Compound	Space group	System	Functional	Remark	Residual electrical resistivity of the up-spin subband alone (initial moments taken as spin up) [uOhm cm]	ρ0↓ (↓ = spin antiparallel to the starting moments) [uOhm cm]
dinickel silicide	Pnma	randomly distributed Si vacancies, defect concentration 36% on the Si sublattice, 12.0 per 100 sites overall, FM starting configuration, frozen lattice, orientationally averaged	LDA + Kubo-Greenwood on PBEsol geometries	the lattice partly rebuilt itself on relaxing; not fully relaxed	200	200
dicobalt silicide	Pnma	randomly distributed O interstitials, c = 12.0/100 per lattice site, FM starting guess, static ions, averaged over current directions	LDA + Kubo-Greenwood on PBEsol geometries	not checked against measurements; may be somewhat high, as the method gives the perfect crystal a resistivity too; the host has few or slow carriers, so it may be off severalfold; any ferromagnetism of this host is weak, and may not be real	320	390